baddeleyite (zirconium oxide), Ir incorporated on the Zr sublattice, total magnetic moment 2 μB for q = +1 and 1 μB for q = 0 | DD-r2SCAN (remark: the spin is unsure; the host also self-traps holes; from an extrapolated curve; such barriers missed their lab check, and real ones can be far lower) | classical hole trapping barrier from configuration-coordinate potential energy curves, defect charge 0 before capture 0.48 eV
bixbyite In2O3 in Ia-3, Te on O's site, net spin 1 μB at charge +1 and 0 μB at charge 0 | HISS (remark: one charge is never the lowest (negative U); the host also self-traps holes; from an extrapolated curve; such barriers missed their lab check, and real ones can be far lower) | classical hole trapping barrier from configuration-coordinate potential energy curves, defect charge 0 before capture 0.71 eV
beta-trisilicon tetranitride, Ti–Mg defect pair (Ti_Si–Mg_Si), total magnetic moment 1 μB for q = +1 and 0 μB for q = 0 | DD-r2SCAN (remark: from an extrapolated curve; such barriers missed their lab check, and real ones can be far lower) | classical hole trapping barrier from configuration-coordinate potential energy curves, defect charge 0 before capture 0.00 eV | nonradiative hole capture barrier in the Marcus approximation, charge state 0 before capture 0.01 eV
zinc-blende ZnS, Co incorporated on the Zn sublattice, total magnetic moment 3 μB for q = 0 and 2 μB for q = -1 | HSE06 (remark: such barriers missed their lab check, and real ones can be far lower) | classical e⁻ capture barrier (CCD curve crossing, q_initial = 0) 0.01 eV | Marcus electron-capture barrier, q = 0 0.01 eV
wurtzite gallium(III) nitride, H–F defect pair (Hᵢ–F_N), total magnetic moment 0 μB for q = +3 and 1 μB for q = +2 | HSE06 (remark: one charge is never the lowest (negative U); the pair isn't bound at some charges; one vibration describes it poorly; such barriers missed their lab check, and real ones can be far lower) | classical hole trapping barrier from configuration-coordinate potential energy curves, defect charge +2 before capture 0.48 eV
ZnTe (zinc telluride) in F4̄3m, #216, Ni incorporated on the Zn sublattice, total magnetic moment 2 μB for q = 0 and 1 μB for q = -1 | r2SCAN (remark: such barriers missed their lab check, and real ones can be far lower) | classical e⁻ capture barrier (CCD curve crossing, q_initial = 0) 1.24 eV | Marcus electron-capture barrier, q = 0 1.01 eV | nonradiative hole capture barrier in the Marcus approximation, charge state -1 before capture 0.97 eV
2H-aluminium nitride, H–B defect pair (Hᵢ–B_Al), total spin moment of 1 μB in the 0 charge state and 0 μB in the -1 charge state, with a metastable structure in the -1 charge state | DD-r2SCAN (remark: one charge is never the lowest (negative U); such barriers missed their lab check, and real ones can be far lower) | classical e⁻ capture barrier (CCD curve crossing, q_initial = 0) 0.00 eV | Marcus electron-capture barrier, q = 0 0.01 eV
sinoite (disilicon dinitride oxide), Sc incorporated on the Si sublattice, total magnetic moment 1 μB for q = 0 and 0 μB for q = -1 | HISS (remark: from an extrapolated curve; such barriers missed their lab check, and real ones can be far lower) | classical hole trapping barrier from configuration-coordinate potential energy curves, defect charge -1 before capture 0.02 eV
wurtzite zinc(II) oxide, Tc incorporated on the Zn sublattice, total spin moment of 3 μB in the +2 charge state and 4 μB in the +1 charge state, with a metastable structure in the +2 charge state | DD-r2SCAN (remark: such barriers missed their lab check, and real ones can be far lower) | classical e⁻ capture barrier (CCD curve crossing, q_initial = +2) 0.00 eV | Marcus electron-capture barrier, q = +2 0.00 eV | nonradiative hole capture barrier in the Marcus approximation, charge state +1 before capture 0.19 eV
HfZrO₄ (hafnium zirconate) in Pc, #7, C incorporated on the O sublattice, on the O sublattice with 1 Hf and 2 Zr neighbours, average bond length 2.11 Å, total magnetization 0 μB for q = 0 and 1 μB for q = -1, in a metastable structure at q = -1 | r2SCAN (remark: one charge is never the lowest (negative U); a lower electronic state was found; one vibration describes it poorly; from an extrapolated curve; such barriers missed their lab check, and real ones can be far lower) | classical e⁻ capture barrier (CCD curve crossing, q_initial = 0) 0.10 eV
hexagonal lanthanum(III) oxide in P3̄m1, #164, Sn incorporated on the La sublattice, total spin moment of 0 μB in the +1 charge state and 1 μB in the 0 charge state, with a metastable structure in the 0 charge state | HSE06 (remark: one charge is never the lowest (negative U); the carrier changes its orbital on the way; one vibration describes it poorly; the host also self-traps holes; such barriers missed their lab check, and real ones can be far lower) | classical hole trapping barrier from configuration-coordinate potential energy curves, defect charge 0 before capture 0.73 eV
alpha-quartz SiO2 in P3221, C on Si's site next to F on O's site, net spin 0 μB at charge +1 and 1 μB at charge 0, in a metastable form at charge 0 | HSE06 (remark: such barriers missed their lab check, and real ones can be far lower) | classical hole trapping barrier from configuration-coordinate potential energy curves, defect charge 0 before capture 0.91 eV | nonradiative hole capture barrier in the Marcus approximation, charge state 0 before capture 0.92 eV
monoclinic hafnium dioxide, Fe interstitial, total magnetic moment 3 μB for q = +1 and 2 μB for q = 0 | DD-r2SCAN (remark: the carrier changes its orbital on the way; one vibration describes it poorly; from an extrapolated curve; such barriers missed their lab check, and real ones can be far lower) | classical e⁻ capture barrier (CCD curve crossing, q_initial = +1) 0.00 eV | Marcus electron-capture barrier, q = +1 0.00 eV
rutile stannic oxide, Co incorporated on the Sn sublattice, total magnetic moment 2 μB for q = +1 and 1 μB for q = 0 | HSE06 (remark: the spin is unsure; such barriers missed their lab check, and real ones can be far lower) | classical e⁻ capture barrier (CCD curve crossing, q_initial = +1) 1.77 eV | Marcus electron-capture barrier, q = +1 2.12 eV | classical hole trapping barrier from configuration-coordinate potential energy curves, defect charge 0 before capture 0.08 eV | nonradiative hole capture barrier in the Marcus approximation, charge state 0 before capture 0.08 eV
cubic Y2O3 in Ia-3, Sb on Y's site, on the Y site with 6 O neighbours at a mean 2.28 Å, net spin 1 μB at charge -1 and 0 μB at charge -2 | HSE06 (remark: one charge is never the lowest (negative U); such barriers missed their lab check, and real ones can be far lower) | classical e⁻ capture barrier (CCD curve crossing, q_initial = -1) 0.01 eV | Marcus electron-capture barrier, q = -1 0.02 eV
rhombohedral LaAlO3 in R-3c, Sb on Al's site, net spin 0 μB at charge +2 and 1 μB at charge +1 | HSE06 (remark: one charge is never the lowest (negative U); from an extrapolated curve; such barriers missed their lab check, and real ones can be far lower) | classical e⁻ capture barrier (CCD curve crossing, q_initial = +2) 0.19 eV | Marcus electron-capture barrier, q = +2 0.18 eV | nonradiative hole capture barrier in the Marcus approximation, charge state +1 before capture 1.61 eV
diamond cubic elemental silicon, Pt–In defect pair (Pt_Si–In_Si), total magnetic moment 0 μB for q = +1 and 1 μB for q = 0 | DD-r2SCAN (remark: the carrier changes its orbital on the way; from an extrapolated curve; such barriers missed their lab check, and real ones can be far lower) | classical e⁻ capture barrier (CCD curve crossing, q_initial = +1) 0.84 eV
beta-gallia in C2/m, #12, P incorporated on the O sublattice, on the O site with 4 Ga neighbours at a mean 2.01 Å, and after taking an electron on the O site with 3 Ga neighbours at a mean 1.87 Å, net spin 0 μB at charge +7 and 1 μB at charge +6 | DD-r2SCAN (remark: it has rearranged away from the named sites; the same atoms are lower as another defect; one charge is never the lowest (negative U); an unsure charge correction; one vibration describes it poorly; from an extrapolated curve; such barriers missed their lab check, and real ones can be far lower) | classical e⁻ capture barrier (CCD curve crossing, q_initial = +7) 0.07 eV | Marcus electron-capture barrier, q = +7 0.02 eV
zinc-blende GaAs in F-43m, Si on As's site next to a vacancy of As, net spin 1 μB at charge +1 and 0 μB at charge 0 | HISS (remark: one charge is never the lowest (negative U); one vibration describes it poorly; such barriers missed their lab check, and real ones can be far lower) | classical hole trapping barrier from configuration-coordinate potential energy curves, defect charge 0 before capture 0.07 eV
InGaZnO₄ (indium gallium zinc oxide) in P2/m, #10, vacancy–Hf defect pair (V_Ga–Hf_In), ordered-cation cell, In site, coordination number 6 (O), d_avg = 2.19 Å, M = 2 μB (q = 0), M = 1 μB (q = -1) | DD-r2SCAN (remark: one charge is never the lowest (negative U); from an extrapolated curve; such barriers missed their lab check, and real ones can be far lower) | classical e⁻ capture barrier (CCD curve crossing, q_initial = 0) 0.17 eV | classical hole trapping barrier from configuration-coordinate potential energy curves, defect charge -1 before capture 0.22 eV
α-aluminium oxide, vacancy–N defect pair (V_O–N_O), total spin moment of 1 μB in the +2 charge state and 0 μB in the +1 charge state, with a metastable structure in the +1 charge state | DD-r2SCAN (remark: such barriers missed their lab check, and real ones can be far lower) | classical hole trapping barrier from configuration-coordinate potential energy curves, defect charge +1 before capture 0.41 eV | nonradiative hole capture barrier in the Marcus approximation, charge state +1 before capture 0.35 eV
BN in F-43m, Co on B's site, net spin 2 μB at charge 0 and 3 μB at charge -1 | DD-r2SCAN (remark: from an extrapolated curve; such barriers missed their lab check, and real ones can be far lower) | classical hole trapping barrier from configuration-coordinate potential energy curves, defect charge -1 before capture 1.74 eV
anatase TiO2 in I41/amd, Co on Ti's site, net spin 3 μB at charge 0 and 4 μB at charge -1, in a metastable form at charge 0 | DD-r2SCAN (remark: the same atoms are lower as another defect; a lower electronic state was found; the host also self-traps holes; from an extrapolated curve; such barriers missed their lab check, and real ones can be far lower) | classical hole trapping barrier from configuration-coordinate potential energy curves, defect charge -1 before capture 0.00 eV
periclase (magnesia), Mg vacancy, total magnetic moment 1 μB for q = -1 and 0 μB for q = -2 | r2SCAN (remark: less sure for a partly filled level; from an extrapolated curve; such barriers missed their lab check, and real ones can be far lower) | classical hole trapping barrier from configuration-coordinate potential energy curves, defect charge -2 before capture 0.01 eV | nonradiative hole capture barrier in the Marcus approximation, charge state -2 before capture 0.00 eV
zinc-blende indium(III) phosphide, Cu incorporated on the In sublattice, total magnetic moment 1 μB for q = -1 and 0 μB for q = -2 | r2SCAN (remark: such barriers missed their lab check, and real ones can be far lower) | classical e⁻ capture barrier (CCD curve crossing, q_initial = -1) 0.34 eV | Marcus electron-capture barrier, q = -1 0.42 eV | nonradiative hole capture barrier in the Marcus approximation, charge state -2 before capture 0.56 eV
CaF2 in Fm-3m, O on F's site, net spin 0 μB at charge +1 and 1 μB at charge 0 | DD-r2SCAN (remark: a lower electronic state was found; one vibration describes it poorly; the carrier changes its orbital on the way; from an extrapolated curve; such barriers missed their lab check, and real ones can be far lower) | classical hole trapping barrier from configuration-coordinate potential energy curves, defect charge 0 before capture 0.04 eV
germanium-I, P–P defect pair (P_Ge–P_Ge), total magnetic moment 1 μB for q = +1 and 0 μB for q = 0 | HSE06 (remark: the pair isn't bound at some charges; from an extrapolated curve; such barriers missed their lab check, and real ones can be far lower) | classical e⁻ capture barrier (CCD curve crossing, q_initial = +1) 0.10 eV
α-stannous oxide in P4/nmm, #129, O vacancy, total magnetic moment 0 μB for q = +2 and 1 μB for q = +1 | HISS (remark: one charge is never the lowest (negative U); such barriers missed their lab check, and real ones can be far lower) | classical hole trapping barrier from configuration-coordinate potential energy curves, defect charge +1 before capture 0.03 eV
tetragonal strontium titanium oxide in I4/mcm, #140, Mg incorporated on the Ti sublattice, total spin moment of 0 μB in the 0 charge state and 1 μB in the -1 charge state, with a metastable structure in the -1 charge state | HISS (remark: one charge is never the lowest (negative U); one vibration describes it poorly; depends on the cell's size; may include a distortion of the host itself; from an extrapolated curve; such barriers missed their lab check, and real ones can be far lower) | classical e⁻ capture barrier (CCD curve crossing, q_initial = 0) 0.34 eV | Marcus electron-capture barrier, q = 0 0.18 eV | nonradiative hole capture barrier in the Marcus approximation, charge state -1 before capture 0.50 eV
rutile GeO2 in P42/mnm, Ta on Ge's site, net spin 0 μB at charge +1 and 1 μB at charge 0 | r2SCAN (remark: one charge would lose its carrier to a band; such barriers missed their lab check, and real ones can be far lower) | classical e⁻ capture barrier (CCD curve crossing, q_initial = +1) 0.35 eV | classical hole trapping barrier from configuration-coordinate potential energy curves, defect charge 0 before capture 1.45 eV